Computed values

Hf₂TiSe₃Te₃ (space group P3m1), +4.5% uniaxial strain along [11-20], other dimensions held by HSE06+D3(BJ) -> mean density of states in a window of roughly ±0.2 eV centred on EF 0.149 states/eV per atom, elastic strain energy 15.19 meV atom⁻¹, uniaxial stress (tension positive) 4.313 GPa
niobium tetrafluoride (space group I4/mmm), +1% uniaxial strain along [100] by r2SCAN+rVV10+SOC -> mean density of states in a window of roughly ±0.2 eV centred on EF 0.419 states/eV per atom, elastic strain energy 1.090 meV atom⁻¹, uniaxial stress (tension positive) 2.898 GPa
Nb₂Pd₃ (space group Immm), +1.5% uniaxial strain along [010] by HSEsol+SOC -> mean density of states in a window of roughly ±0.2 eV centred on EF 0.580 states/eV per atom
TiRuCoGa (space group F4̄3m) by DFT (r2SCAN) -> mean density of states in a window of roughly ±0.2 eV centred on EF 0.114 states/eV per atom
Nb2PtAu (space group P4/mmm), on the lattice of Nb2PtNi by DFT (r2SCAN) (remark: doubtful) -> mean density of states in a window of roughly ±0.2 eV centred on EF 0.541 states/eV per atom, average band velocity magnitude at EF 5.325 10⁵ m/s
VWSi₂C₄ (space group P3m1) by MS-PBEl -> mean density of states in a window of roughly ±0.2 eV centred on EF 0.309 states/eV per atom
BaNbNiAs₂ (space group I4̄m2) by rSCAN -> mean density of states in a window of roughly ±0.2 eV centred on EF 0.728 states/eV per atom
LaPdZnGe₂ (space group I4̄m2), +2% biaxial strain in the (110) plane, other dimensions held by DFT (r2SCAN) -> mean density of states in a window of roughly ±0.2 eV centred on EF 0.252 states/eV per atom, elastic strain energy 10.49 meV atom⁻¹, avg. in-plane stress (+ = tension) 4.116 GPa
GaAlNAs (space group P222₁), +2% biaxial strain in the (010) plane by AM05 (remark: doubtful: the average over energy may be far from the value at the Fermi level itself, and can even change the other way) -> mean density of states in a window of roughly ±0.2 eV centred on EF 0.167 states/eV per atom
Zr₂Ag₃ (space group P4/nmm), +2% biaxial strain in the (100) plane by DFT (LDA) -> mean density of states in a window of roughly ±0.2 eV centred on EF 0.606 states/eV per atom
TaWSe₃Te (space group P3m1) by LDA (VWN) -> mean density of states in a window of roughly ±0.2 eV centred on EF 0.568 states/eV per atom
La2PdCu (space group Fm-3m) by BEEF-vdW -> mean density of states in a window of roughly ±0.2 eV centred on EF 1.050 states/eV per atom, G_Hill 17.15 GPa, aggregate Young's modulus Y (VRH) 46.91 GPa, c11 84.15 GPa, c12 46.56 GPa, c44 16.13 GPa
BaGa₄Zn₃ (space group P4/mmm) by SG4 -> mean density of states in a window of roughly ±0.2 eV centred on EF 0.397 states/eV per atom
MnCo₂Al₃ (space group P4/mmm) by DFT (r2SCAN) (remark: doubtful) -> mean density of states in a window of roughly ±0.2 eV centred on EF 0.392 states/eV per atom, spin polarisation of the electronic states near the Fermi level -27.47 %, G_Hill 102.5 GPa, aggregate Young's modulus Y (VRH) 241.4 GPa, c11 204.9 GPa, c12 82.07 GPa
ordered Mo₀.₃₇₅W₀.₆₂₅ (space group C2), on the lattice of Nb3W5 by WC -> mean density of states in a window of roughly ±0.2 eV centred on EF 0.542 states/eV per atom
RhPt₂Zn (space group P4/mmm) by hybrid DFT (HSE06) -> mean density of states in a window of roughly ±0.2 eV centred on EF 0.594 states/eV per atom, average band velocity magnitude at EF 5.256 10⁵ m/s, G_Hill 84.19 GPa, aggregate Young's modulus Y (VRH) 225.4 GPa, c11 301.8 GPa, c12 218.7 GPa
Sc₄Sb₂AsTe (space group Cmmm) by DFT (LDA) -> mean density of states in a window of roughly ±0.2 eV centred on EF 0.356 states/eV per atom
TiTaGe₂ (space group Pmmm) by DFT (r2SCAN) -> mean density of states in a window of roughly ±0.2 eV centred on EF 0.678 states/eV per atom, average band velocity magnitude at EF 4.120 10⁵ m/s
VGeSb (space group I4mm), on the lattice of VGeAs by hybrid DFT (HSE06) -> mean density of states in a window of roughly ±0.2 eV centred on EF 0.126 states/eV per atom
Hf₂WPd (space group P4/mmm), +4.5% uniaxial strain along [110] by BEEF-vdW -> mean density of states in a window of roughly ±0.2 eV centred on EF 0.753 states/eV per atom, average band velocity magnitude at EF 3.885 10⁵ m/s, elastic strain energy 20.64 meV atom⁻¹, uniaxial stress (tension positive) 7.626 GPa
Hf₃TiBi₂P₂ (space group P3m1) by WC -> mean density of states in a window of roughly ±0.2 eV centred on EF 0.299 states/eV per atom
BaMg2Au2 (space group I4/mmm) by DFT (LDA) -> mean density of states in a window of roughly ±0.2 eV centred on EF 0.469 states/eV per atom
Ti2Ge (space group I4/mcm), on the lattice of Hf2Ge by DFT (LDA) -> mean density of states in a window of roughly ±0.2 eV centred on EF 0.667 states/eV per atom
Cu3Au-type Pt₃Sn, +1% biaxial strain in the (111) plane by vdW-DF-C09 -> mean density of states in a window of roughly ±0.2 eV centred on EF 0.316 states/eV per atom, average band velocity magnitude at EF 2.990 10⁵ m/s, elastic strain energy 3.450 meV atom⁻¹, avg. in-plane stress (+ = tension) 3.288 GPa